Simulation summary

formula & case & functional & remark & binding energy (positive if bound) relative to 2 separate atoms of interstitial H 5.0 Å into the amorphous SiO2 (Fermi level at the VBM of amorphous InGaZnO4) [eV] & binding energy (positive if bound) relative to 2 separate atoms of interstitial H 5.0 Å into the amorphous SiO2 (Fermi level at mid-gap of amorphous InGaZnO4) [eV] \\
\hline
O-vacancy defect with 2 added H near the interface of amorphous SiO$_2$ on amorphous InGaZnO$_4$, model 2 & 5.7 Å into the amorphous SiO2 from interface 1 & HSE & one site in one model; the passivant doesn't stay bonded at the defect; includes a wider rearrangement of the stack; its depth differs with its charge; not checked against measurements & -0.43 & -0.43 \\